Simulation summary

- NiS (P63/mmc): DFT-PBE DOS within ~0.4 eV of EF 1.018 states/eV per atom